According to r2SCAN, Y_Al–Sc_Al in w-AlN (charge 0, atom: Y with 5 N at 2.16 to 2.99 Å, part of the defect) has a net Bader charge on Y in the ground state of 1.94 e.
At the r2SCAN level, an extra Y atom in amorphous Cu50Ta50 (relaxed from the largest voids, mean over sites) (remark: a learned potential made the glass) shows a Bader charge of Y at its equilibrium site of 1.46 e, a Bader atomic volume of Y in the relaxed resting position of 14.0 Å³, a magnetic moment of Y at its equilibrium site of 0 μ_B and a relaxed NN distance around Y of 2.62 Å.